## CoSnGe (space group F-43m)
DFT-PBEsol results
Poisson's ratio ν<sub>H</sub> in the Hill approximation: 0.366
polycrystalline P-wave velocity: 4.524 km s⁻¹
transverse elastic wave velocity in the polycrystal: 2.077 km s⁻¹
θ<sub>D</sub> from the mean sound velocity: 271.7 K

## Pd<sub>2</sub>ZrY (space group Amm2)
DFT-PBEsol results
Poisson's ratio ν<sub>H</sub> in the Hill approximation: 0.380
polycrystalline P-wave velocity: 4.373 km s⁻¹
transverse elastic wave velocity in the polycrystal: 1.923 km s⁻¹
θ<sub>D</sub> from the mean sound velocity: 238.5 K